Formula	Case	Method	Remark	Initial-state ΔBE(Sb 3d) vs. defect-free crystal (single atom at r = 0.0 Å from defect center) [eV]	Sb 3d BE(defective) − BE(pristine), initial state only, 3-atom mean for the lower-valued of 2 kinds of site at 2.9 Å from the defect centre [eV]	Sb 3d BE shift vs. defect-free bulk in the initial-state approximation (single atom 2.9 Å from the defect centre, higher-valued of 2 environments at this distance) [eV]	Initial-state Ga 2p BE shift vs. the perfect crystal (avg. of 3 atoms, 4.3 Å from defect center) [eV]	Ga 2p BE(defective) − BE(pristine), initial state only, 6-atom mean for the lower-valued of 2 kinds of site at 4.4 Å from the defect centre [eV]	Initial-state ΔEB(Ga 2p) w.r.t. perfect crystal (avg. of 3 atoms at r = 4.4 Å from defect center, higher-valued of 2 site types at this r) [eV]
zinc blende GaSb	Sb antisite on the Ga site, charge state 0	r²SCAN	such values missed their lab check, which had only other elements; one k-point can split like atoms by about 0.3 eV	0.48	0.02	0.23	0.04	0.01	0.09